DFT results

r²SCAN with HSE06 band edges gives an Oᵢ center in Ruddlesden-Popper O₄SnSr₂ in I4/mmm, No. 139 (growth conditions giving the lowest defect formation energy) a formation energy with Fermi level at valence band top (charge +1) of 0.78 eV, a formation energy with Fermi level at valence band top (charge 0) of 1.65 eV, a formation energy with Fermi level at valence band top (charge -1) of 4.39 eV and a formation energy with Fermi level at valence band top (charge -2) of 6.71 eV. HSE06 gives the (01-12) surface of YSc3(BO3)4 in R32 (ending in half a plane of O over YBO (out of YScB2O2), half a plane of O and O, from the bulk band edges) an electron affinity of 1.31 eV. r2SCAN gives a nearest-neighbor Si_Al–Sc_Al pair in wurtzite AlN a lowest energy found relative to the nearest pair (charge +1, 4.37 Å apart) of 0.10 eV. r²SCAN with HSE06 band edges predicts that a N_O center in B₄BaBi₂O₁₀ in P2₁/c, No. 14 (4e site at (0.13, 0.66, 0.4), most favorable growth conditions for the defect) (remark: further charges may be stable) has a formation energy with Fermi level in mid gap of 2.92 eV. DD-RSH-CAM gives an Agᵢ center in AgTeTl in Pnma, No. 62 a transition level above valence band (+1/0) of 1.07 eV and a transition level below conduction band (+1/0) of 0.00 eV. HSE06 gives the (211) surface of Mg3ZnO4 in P-43m (ending in half a plane of Mg2O2 over MgZnO2, from the bulk band edges) an ionization potential of 6.94 eV. r2SCAN predicts that CuGa₂S₄(100) in P4̄2m, No. 111 (terminated by half a plane of Ga, with 2 S beneath) has a tensile surface stress averaged over directions of -0.2 N/m. r²SCAN with HSE06 band edges gives Li on Mg's site in MgGa2SiN4 in I-42m (remark: further charges may be stable) a unpaired electrons (charge 0) of 1 and a unpaired electrons (charge -1) of 0.00.